Simulation summary

formula  symmetry  system  method  remark  result
zircon-type HfSiO₄  -  Ti_{Hf} defect, net spin 1 μB at charge -1 and 2 μB at charge -2  HISS  -  mass-weighted displacement ΔQ between the charge states (-1/-2) 2.20 amu^½ Å; largest displacement of an atom between the charge states (-1/-2) 0.27 Å
an O dangling bond (backed by one Hf) near the interface of amorphous HfO2 on monolayer WSe2  -  1.3 Å into the amorphous HfO2 from interface 1  HSE06+D3(BJ)  one site in one model; a metastable level; includes a wider rearrangement of the stack; this method missed its lab check; includes rebonding  mass-weighted displacement ΔQ between the charge states (+1/0) 11.1 amu^½ Å
ZrSiO4  I41/amd  vacancy of Si, net spin 0 μB at charge -2 and 1 μB at charge -3, in a metastable form at charge -3  HSE  one charge is never the lowest (negative U)  mass-weighted displacement ΔQ between the charge states (-2/-3) 2.35 amu^½ Å; largest displacement of an atom between the charge states (-2/-3) 0.15 Å
diamond cubic Si  -  Cd_{Si} defect, net spin 3 μB at charge +1 and 2 μB at charge 0  HSE  the spin is unsure  mass-weighted displacement ΔQ between the charge states (+1/0) 1.46 amu^½ Å; largest displacement of an atom between the charge states (+1/0) 0.09 Å
4H-SiC  -  Cᵢ-Cᵢ associate, net spin 0 μB at charge +2 and 1 μB at charge +1  r²SCAN  -  mass-weighted displacement ΔQ between the charge states (+2/+1) 0.71 amu^½ Å; largest displacement of an atom between the charge states (+2/+1) 0.09 Å
O vacancy near the interface of HfO2/SiO2 on Si(001) (model 2)  -  0.1 Å into the amorphous SiO2 from interface 3, the second interface of SiO2 with HfO2, at a site bonded to 1 Hf + 1 Si  HSE  one site in one model; a nearby site is lower; a lower state of another sort isn't counted; includes a wider rearrangement of the stack; not converged with the cell's size; this method missed its lab check; includes rebonding  mass-weighted displacement ΔQ between the charge states (+2/0) 27.1 amu^½ Å
InGaZnO4  P2/m  N on O's site next to Sn on In's site, with its cations ordered, on the In site with 6 O neighbours at a mean 2.19 Å and the O site with 3 In + 1 Zn neighbours at a mean 2.12 Å, net spin 2 μB at charge +2 and 1 μB at charge +1, in a metastable form at charge +1  DD-r²SCAN  one charge is never the lowest (negative U); the pair isn't bound at some charges  mass-weighted displacement ΔQ between the charge states (+2/+1) 3.24 amu^½ Å; largest displacement of an atom between the charge states (+2/+1) 0.18 Å
3C-GaP  -  Ga_{P} defect, net spin 2 μB at charge 0 and 1 μB at charge -1  DD-r²SCAN  the spin is unsure  mass-weighted displacement ΔQ between the charge states (0/-1) 2.17 amu^½ Å; largest displacement of an atom between the charge states (0/-1) 0.12 Å
rutile TiO₂  -  Cr_{Ti} defect, net spin 1 μB at charge +1 and 2 μB at charge 0  HISS  depends on the cell's size  mass-weighted displacement ΔQ between the charge states (+1/0) 2.35 amu^½ Å; largest displacement of an atom between the charge states (+1/0) 0.14 Å
wurtzite AlN  P63mc  interstitial N, net spin 0 μB at charge +3 and 1 μB at charge +2  DD-r²SCAN  -  mass-weighted displacement ΔQ between the charge states (+3/+2) 3.15 amu^½ Å; largest displacement of an atom between the charge states (+3/+2) 0.49 Å
interstitial oxygen near the interface between amorphous Al₂O₃ and the underlying amorphous InGaZnO₄  -  5.0 Å into the amorphous Al2O3 from interface 2, bonded to 1 O at charge +2, bonded to 3 Al at charge -2  HSE  one site in one model; its depth differs with its charge; this method missed its lab check; includes rebonding  mass-weighted displacement ΔQ between the charge states (0/-2) 16.4 amu^½ Å
beta-Ga2O3  C2/m  Co on Ga's site, on the Ga site with 6 O neighbours at a mean 2.00 Å, net spin 1 μB at charge +1 and 0 μB at charge 0  DD-r²SCAN  the spin is unsure; a lower electronic state was found  mass-weighted displacement ΔQ between the charge states (+1/0) 1.11 amu^½ Å; largest displacement of an atom between the charge states (+1/0) 0.06 Å
diamond (C)  -  As_{C}-Hᵢ associate, net spin 1 μB at charge +1 and 0 μB at charge 0, in a metastable form at charge +1  HSE  the pair isn't bound at some charges  mass-weighted displacement ΔQ between the charge states (+1/0) 0.98 amu^½ Å; largest displacement of an atom between the charge states (+1/0) 0.10 Å
cubic GaAs  -  V_{As}-Hᵢ associate, net spin 1 μB at charge -1 and 0 μB at charge -2  DD-r²SCAN  one charge is never the lowest (negative U); the same atoms are lower as another defect  mass-weighted displacement ΔQ between the charge states (-1/-2) 13.39 amu^½ Å; largest displacement of an atom between the charge states (-1/-2) 1.29 Å
wurtzite GaN  P63mc  Cd on Ga's site next to Mg on Ga's site, net spin 1 μB at charge -1 and 0 μB at charge -2  HISS  the pair isn't bound at some charges  mass-weighted displacement ΔQ between the charge states (-1/-2) 1.85 amu^½ Å; largest displacement of an atom between the charge states (-1/-2) 0.12 Å
O_i near the interfaces of the Hf₀.₅Zr₀.₅O₂/SiO₂/Si(001) stack  -  0.6 Å into the Si from interface 1, the upper (001) face of Si against SiO2, bonded to 2 Si at charge 0, bonded to 2 Si at charge -2  HSE  one site in one model; one charge is only metastable; its rebonding leaves an atom further out short of a bond; the defect moves or rebonds away from this site; not converged with the cell's size; its depth differs with its charge; this method missed its lab check; includes rebonding  mass-weighted displacement ΔQ between the charge states (0/-2) 29.6 amu^½ Å
near-interface Ga_Si in an a-SiO₂/a-InGaZnO₄ stack  -  5.7 Å into the amorphous SiO2 from interface 2, at a site bonded to 4 O  HSE  one site in one model; involves a charge at which the stack's own anions bond to each other; this method missed its lab check; includes rebonding  mass-weighted displacement ΔQ between the charge states (+1/-1) 13.3 amu^½ Å
β-Si₃N₄  -  P_{Si}-P_{Si} associate, net spin 1 μB at charge -1 and 0 μB at charge -2  HSE  it has rearranged away from the named sites; one charge is never the lowest (negative U)  mass-weighted displacement ΔQ between the charge states (-1/-2) 2.16 amu^½ Å; largest displacement of an atom between the charge states (-1/-2) 0.26 Å
baddeleyite-type HfO₂  -  In_{Hf}-Hᵢ associate, net spin 1 μB at charge -1 and 0 μB at charge -2, in a metastable form at charge -1  HSE  one charge is never the lowest (negative U); the pair isn't bound at some charges  mass-weighted displacement ΔQ between the charge states (-1/-2) 3.66 amu^½ Å; largest displacement of an atom between the charge states (-1/-2) 0.52 Å
cubic Y2O3  Ia-3  Sb on Y's site, on the Y site with 6 O neighbours at a mean 2.28 Å, net spin 0 μB at charge -2 and 1 μB at charge -3  HISS  it has rearranged away from the named sites; one charge is never the lowest (negative U)  mass-weighted displacement ΔQ between the charge states (-2/-3) 8.65 amu^½ Å; largest displacement of an atom between the charge states (-2/-3) 0.72 Å
Ti_i near the SiO₂/Si(001) interface in model 2  -  1.0 Å into the Si from interface 1, bonded to 3 O + 1 Si at charge +2, bonded to 3 O + 1 Si at charge -1  HSE  one site in one model; a metastable level; includes rebonding  mass-weighted displacement ΔQ between the charge states (+1/0) 12.2 amu^½ Å
interstitial oxygen near the interface between amorphous ZrO₂ and the underlying amorphous Al₂O₃  -  5.3 Å into the amorphous ZrO2 from interface 1, bonded to 3 Zr at charge +2, bonded to 3 Zr at charge -2  HSE  one site in one model; not converged with the cell's size; its depth differs with its charge; this method missed its lab check; includes rebonding  mass-weighted displacement ΔQ between the charge states (0/-2) 15.7 amu^½ Å
wurtzite BeO  P63mc  vacancy of O, net spin 1 μB at charge +1 and 0 μB at charge 0  DD-r²SCAN  -  mass-weighted displacement ΔQ between the charge states (+1/0) 1.44 amu^½ Å; largest displacement of an atom between the charge states (+1/0) 0.27 Å
periclase (MgO)  -  Os_{Mg} defect, net spin 2 μB at charge +2 and 1 μB at charge +1  r²SCAN  -  mass-weighted displacement ΔQ between the charge states (+2/+1) 1.03 amu^½ Å; largest displacement of an atom between the charge states (+2/+1) 0.10 Å